Nb2WMo8(001) surface in C2/m, 13.6 Å film; r²SCAN; electronic density of states near the Fermi level (within about 0.2 eV) 0.759 states/eV per atom